Computed values

With PBEsol, we obtain for Ba2SbAsO7 (Imma) (remark: doubtful) a static k value of 21.4. Calculations on LiLa2CuO2Te2 (P-4m2, tetragonal) with PBEsol yield an incompressibility of 67 GPa. With BEEF-vdW, we obtain for TiNi4Ga (C2/m) a volume per atom of 12.2 Å³/atom. With PET-MAD-S 1.6 (machine-learned potential), we obtain for ordered Mg0.5Zn0.5InF3 (Fm-3m, cubic) a volume per atom of 13.8 Å³/atom. With HSE06, we obtain for In2Al2N3Sb (Pm) (-1.5% biaxial strain in the (100) plane) a near-Fermi-level density of states (DOS, window half-width ≈ 0.2 eV) of 0.086 states/eV per atom and an avg. in-plane stress (+ = tension) of -3.815 GPa. With r2SCAN, we obtain for Er2SbO2 (I4/mmm, tetragonal) a volume per atom of 19.2 Å³/atom. With PET-OMAD-S (machine-learned potential), we obtain for HfZrTiN3 (P-3m1, trigonal) a volume per atom of 10.8 Å³/atom. Calculations on calcium titanium trioxide (CaTiO3) (Imma, orthorhombic) with HSE06 yield a theoretical bandgap of 3.74 eV. When CaTiO3 (perovskite, Pnma) is measured, the band gap is 3.5 eV (approximate). Calculations on CdSiP2 (I-42d) (+1.5% uniaxial strain along [100]) with r2SCAN yield a volume per atom of 21.3 Å³/atom. With HSE06, we obtain for InSiO3 (P-31m, trigonal) a theoretical bandgap of 3.31 eV. Calculations on lithium zirconium oxide (Li2ZrO3) (Cmmm, orthorhombic) with HSE06 (remark: without LO-TO splitting) yield an ω_max(Γ) of 649 cm^-1. Calculations on HfPtCuZn (F-43m, cubic) (lattice parameters set to TaPtCuZn values) with HSE06 (remark: without LO-TO splitting) yield an ω_max(Γ) of 187 cm^-1. With PBEsol, we obtain for PNO (Cc, monoclinic) (biaxial ε_∥ = +3%, (001) plane) a strain energy of 4.902 meV per atom and an avg. in-plane stress (+ = tension) of 2.185 GPa. Calculations on Na2SrGeBr6 (R3, rhombohedral) (lattice parameters set to Na2SrSnBr6 values) with TPSSh yield a theoretical E_g^dir of 4.413 eV. Calculations on L12 NbRu3 (Pm-3m) (+1% uniaxial strain along [001]) with r2SCAN yield a lowest optical phonon frequency at Γ (imaginary shown as negative) of 132.1 cm^-1. With r2SCAN, we obtain for BaOsAsO6 (P312, trigonal) (remark: not the ground state) a volume per atom of 14.5 Å³/atom. Calculations on ordered Ta2.5Nb0.5Ru (I4/mmm, tetragonal) with PBEsol yield a volume per atom of 16.5 Å³/atom. Calculations on Li2SnN2 (P-3m1, trigonal) with r2SCAN yield a maximum phonon frequency at Γ (simulation cell) of 612.7 cm^-1. Calculations on magnesium silicon nitride (MgSiN2) (I-42d, tetragonal) (external pressure of 15 GPa) with r2SCAN yield a lowest optical phonon frequency at Γ (imaginary shown as negative) of 317.1 cm^-1, a mean electronic dielectric constant ε_∞ of 4.089, a zero-frequency electronic refractive index (directional average) of 2.022 and a linear birefringence (e-ray index minus o-ray index) of 0.073. Calculations on NaZnSH (R-3m) (on the lattice of NaZnSeH) with PBEsol yield a theoretical bandgap of 1.98 eV. Calculations on TaNbSiC3 (P3m1, trigonal) with HSE06 yield a single-crystal elastic constant C33 of 404.8 GPa, a single-crystal elastic constant C44 of 43.86 GPa, a Voigt-Reuss-Hill Poisson ratio ν_VRH of 0.329, a longitudinal sound speed in the polycrystalline material of 6.691 km s⁻¹, a polycrystalline transverse sound velocity of 3.381 km s⁻¹ and a Debye characteristic temperature from elastic data of 482.9 K. With MACE-MPA-0 (machine-learned potential), we obtain for PbCd2Te3 (Imm2, orthorhombic) a volume per atom of 41.0 Å³/atom. With HSE06, we obtain for ordered Sc2In0.5Al0.25Ga0.25 (Imm2, orthorhombic) a longitudinal sound speed in the polycrystalline material of 5.534 km s⁻¹, a polycrystalline transverse sound velocity of 3.187 km s⁻¹ and a Debye characteristic temperature from elastic data of 375.7 K. Calculations on Mo7Ag (P4/mmm) with MACE-MPA-0 (machine-learned potential) yield a volume per atom of 16.0 Å³/atom.